Simulation summary

TaV3Te8 in R-3m, sheet, 1 layer
functional: LDA
net magnetic moment: 0.3 μB/atom

monoclinic HfVO4 (010) surface in P2/c, thickness t = 15.3 Å
functional: r²SCAN
net magnetic moment: 0.2 μB/atom

hexagonal PrCd2 in P6/mmm
functional: LDA (VWN)
net magnetic moment: 0.9 μB/atom

cubic K2VBr6 (111) surface in Fm-3m, thickness t = 5.9 Å
functional: BEEF-vdW
net magnetic moment: 0.1 μB/atom

Pb2RuBiO6, (001)-cut slab, ~8 Å thick, indexed on the ordered crystal's axes, outermost Pb replaced by Sr
functional: HISS
net magnetic moment: 0.3 μB/atom

tetragonal U2Ni2In in P4/mbm
functional: BEEF-vdW
net magnetic moment: 0.6 μB/atom

WCo3 in Pmmn
functional: r²SCAN
net magnetic moment: 0.5 μB/atom

K2UF6 in P-62m
functional: HSE06
net magnetic moment: 0.2 μB/atom

tetragonal Ti4FeZn (110) surface in P4/mmm, thickness t = 4.2 Å
functional: LDA
net magnetic moment: 0.2 μB/atom

tetragonal CaCo4As2 in P42/mnm
functional: r²SCAN
net magnetic moment: 0.9 μB/atom

rhombohedral MnIr2Al4 (0001) surface in R-3m, thickness t = 20.1 Å
functional: PBEsol
net magnetic moment: 0.4 μB/atom

monoclinic Fe3Pt4Ni2 (001) surface in C2/m, thickness t = 7.6 Å
functional: r²SCAN
net magnetic moment: 1.5 μB/atom

tetragonal Heusler FeRh2Sn
functional: PBEsol
net magnetic moment: 0.9 μB/atom
experiment: saturation moment per atom 0.76 μB (tetragonally distorted Heusler, from low-field study)

Sr2TiRuO6 in Fm-3m
functional: r2SCAN+D3(BJ)-ATM
net magnetic moment: 0.2 μB/atom

hexagonal MnSe (manganese monoselenide) in P63/mmc
functional: r²SCAN
remark: not the ground state
net magnetic moment: 2.2 μB/atom

Ho2CP2O2 in C2/m
functional: r²SCAN
net magnetic moment: 1.1 μB/atom